Relaxed structures from a DFT study of the aqueous equilibrium [NbO(H3SiO4)(OH)2(H2O)2] + H4SiO4 ⇌ [NbO(H3SiO4)2(OH)(H2O)2] + H2O; ligand, in any protonation state: silicate

They can include metastable forms and fragments. Learned potentials proposed many of the starting structures.

A dissolved species (11 H, 1 Nb, 12 O and 2 Si atoms, singlet), relaxed in B3LYP-D4 in a continuum of water:
26
pbc="F F F"
Nb 0.549 1.033 0.278
O -1.217 0.378 0.879
Si -2.823 0.319 0.832
O -3.435 -1.197 0.838
O -3.187 1.134 -0.561
O -3.556 0.975 2.138
O 1.635 -0.306 1.186
Si 2.678 -1.464 0.725
O 3.682 -1.761 1.981
O 1.941 -2.891 0.385
O 3.505 -0.914 -0.582
O -0.76 2.051 -1.244
O 0.774 2.439 1.262
O 0.235 -0.872 -1.28
O 1.89 1.296 -1.162
H 3.111 -0.101 -0.977
H -3.148 -1.817 0.151
H 1.317 -2.862 -0.358
H -4.104 1.333 -0.803
H -3.333 1.883 2.389
H 2.376 2.136 -1.166
H -1.723 1.822 -1.204
H -0.479 1.979 -2.171
H 0.486 -0.727 -2.206
H 4.219 -2.567 1.98
H -0.634 -1.302 -1.309

A dissolved species (9 H, 1 Nb, 11 O and 2 Si atoms, singlet), relaxed in B3LYP-D4 in a continuum of water:
23
pbc="F F F"
Nb 1.344 0.207 0.353
O 0.424 1.94 0.294
Si -0.847 2.923 0.292
O -0.801 4.102 1.427
O -2.13 1.913 0.542
O -0.906 3.685 -1.153
O 1.277 -1.605 -0.394
Si 0.596 -3.011 -0.785
O -0.975 -2.818 -0.313
O 1.3 -4.304 -0.075
O 0.728 -3.389 -2.369
O 2.029 0.069 1.93
O -0.766 -0.398 0.87
O 2.806 0.777 -0.77
H -0.852 3.857 2.364
H -3.02 2.253 0.717
H -1.483 4.455 -1.261
H -1.611 -3.546 -0.38
H 1.378 -4.319 0.89
H 0.376 -2.771 -3.026
H -1.098 -1.25 0.5
H -1.471 0.286 0.781
H 3.701 0.943 -0.436

A dissolved species (9 H, 1 Nb, 11 O and 2 Si atoms, singlet), relaxed in B3LYP-D4 in a continuum of water:
23
pbc="F F F"
Nb 0.226 -1.32 0.426
O 0.729 -0.144 1.912
Si 0.692 1.202 2.789
O -0.231 2.241 1.896
O 0.067 1.019 4.291
O 2.228 1.72 2.989
O 0.151 -1.349 -1.534
Si -0.283 -0.823 -2.989
O -1.045 0.611 -2.685
O 1.066 -0.651 -3.894
O -1.267 -1.837 -3.817
O -1.037 -2.349 0.997
O -1.071 0.489 0.014
O 1.818 -2.401 0.54
H 0.983 -0.508 -4.848
H -0.573 3.065 2.275
H 2.412 2.443 3.606
H -1.565 1.063 -3.366
H -2.165 -1.992 -3.487
H -0.869 0.784 4.383
H 1.82 -3.314 0.869
H -0.91 1.293 0.561
H -1.177 0.761 -0.928

A dissolved species (9 H, 1 Nb, 11 O and 2 Si atoms, singlet), relaxed in B3LYP-D4 in a continuum of water:
23
pbc="F F F"
Nb 1.076 -0.047 1.352
O -0.451 -0.879 2.334
Si -1.861 -0.472 1.626
O -1.255 0.727 0.661
O -3.012 0.04 2.655
O -2.609 -1.66 0.8
O 1.805 1.929 -2.841
Si 0.976 0.85 -1.941
O 1.468 0.735 -0.413
O 1.118 -0.685 -2.53
O -0.59 1.35 -1.919
O 0.38 -1.745 -0.1
O 1.213 1.571 2.381
O 2.471 -0.946 1.834
H -1.426 0.912 -0.286
H -2.803 0.755 3.276
H -2.065 -2.135 0.152
H 2.724 1.739 -3.083
H 0.808 -0.902 -3.423
H -1.073 1.494 -2.747
H 0.505 -2.656 0.209
H 0.688 -1.703 -1.033
H 1.911 1.728 3.037

A dissolved species with 12 outer waters (35 H, 1 Nb, 24 O and 2 Si atoms, singlet), relaxed in B3LYP-D4 in a continuum of water:
62
pbc="F F F"
Nb 0.384 0.341 0.659
O -1.417 -0.37 0.965
Si -3.027 -0.23 0.858
O -3.732 -1.677 0.603
O -3.314 0.789 -0.417
O -3.674 0.389 2.225
O 1.423 -1.144 1.374
Si 2.54 -2.144 0.746
O 3.433 -2.821 1.917
O 1.819 -3.373 -0.091
O 3.483 -1.261 -0.28
O -0.785 1.651 -0.749
O 0.468 1.525 1.946
O 0.18 -1.2 -1.216
O 1.859 0.927 -0.532
H 3.089 -0.384 -0.518
H -3.33 -2.162 -0.155
H 1.196 -3.05 -0.767
H -3.769 1.669 -0.246
H -3.178 1.191 2.551
H 2.254 1.823 -0.35
H -1.729 1.364 -0.84
H -0.383 1.713 -1.661
H 0.459 -0.866 -2.081
H 4.192 -3.403 1.625
H -0.699 -1.639 -1.36
O -2.072 2.483 2.814
H -1.176 2.136 2.61
H -2.2 3.183 2.152
O 3.44 -5.582 -0.658
H 2.803 -4.839 -0.556
H 3.626 -5.626 -1.608
O -1.644 4.152 0.248
H -1.581 4.848 -0.425
H -1.26 3.35 -0.171
O 5.397 -4.313 0.867
H 4.815 -4.852 0.281
H 5.759 -3.61 0.277
O 2.827 3.416 -0.081
H 2.813 3.92 -0.91
H 2.13 3.832 0.487
O -3.426 -0.326 -2.955
H -3.437 0.182 -2.112
H -2.826 0.166 -3.537
O -4.267 3.179 0.111
H -4.749 3.608 -0.613
H -3.399 3.645 0.161
O 6.086 -2.104 -0.691
H 5.18 -1.721 -0.635
H 6.223 -2.29 -1.632
O -2.242 -2.38 -1.628
H -2.671 -1.75 -2.263
H -2.213 -3.24 -2.073
O 0.759 1.714 -2.914
H 0.626 1.021 -3.579
H 1.366 1.322 -2.242
O 0.869 4.245 1.671
H 0.025 4.425 1.209
H 0.771 3.301 1.924
O -4.464 -1.214 4.365
H -4.206 -0.648 3.605
H -5.427 -1.288 4.298

A dissolved species with 12 outer waters (35 H, 1 Nb, 24 O and 2 Si atoms, singlet), relaxed in B3LYP-D4 in a continuum of water:
62
pbc="F F F"
Nb -0.32 1.153 0.241
O -1.909 0.351 1.08
Si -3.517 0.292 1.26
O -4.055 -1.237 1.458
O -4.101 0.969 -0.128
O -4.024 1.116 2.577
O 0.999 0.179 1.309
Si 2.033 -1.066 1.222
O 2.555 -1.441 2.715
O 1.259 -2.386 0.584
O 3.258 -0.751 0.182
O -1.826 1.726 -1.284
O -0.31 2.714 1.046
O -0.49 -0.979 -0.937
O 0.872 1.466 -1.283
H 3.714 0.139 0.209
H -3.633 -1.878 0.833
H 0.636 -2.099 -0.13
H -5.017 1.353 -0.153
H -3.548 1.978 2.702
H 1.529 2.204 -1.227
H -2.76 1.529 -1.008
H -1.712 1.366 -2.209
H -0.19 -0.965 -1.873
H 3.178 -2.216 2.781
H -1.304 -1.533 -0.855
O 4.124 -3.638 2.686
H 5.063 -3.433 2.557
H 3.826 -4.033 1.83
O -1.559 0.769 -3.776
H -0.744 0.223 -3.769
H -2.278 0.146 -3.965
O 0.926 -0.379 -3.221
H 1.044 0.372 -2.584
H 1.675 -0.989 -3.022
O -2.523 -2.694 -0.257
H -1.962 -3.207 0.384
H -2.873 -3.344 -0.884
O 2.99 -4.542 0.329
H 2.321 -3.822 0.285
H 3.554 -4.403 -0.448
O 1.452 4.791 0.974
H 0.751 4.1 1.054
H 0.987 5.593 0.688
O 4.418 1.629 0.286
H 5.298 1.662 -0.118
H 3.881 2.307 -0.193
O -0.902 -3.803 1.624
H -0.051 -3.377 1.381
H -0.73 -4.756 1.582
O 2.755 3.415 -0.953
H 2.337 4.033 -0.297
H 3.051 3.962 -1.696
O -2.473 3.357 2.715
H -2.888 4.148 2.339
H -1.704 3.172 2.128
O 3.067 -1.915 -2.33
H 3.168 -1.507 -1.438
H 2.813 -2.833 -2.149
O -6.587 1.987 -0.148
H -6.915 2.198 -1.037
H -6.633 2.827 0.335
